| formula | space group | functional | result |
|---|---|---|---|
| OsTi3 | Immm | DFT (PBEsol) | bulk modulus K 169 GPa |
| EuP2O4I | P4/mmm | r2SCAN meta-GGA | total magnetic moment per atom 0.78 Bohr magnetons per atom |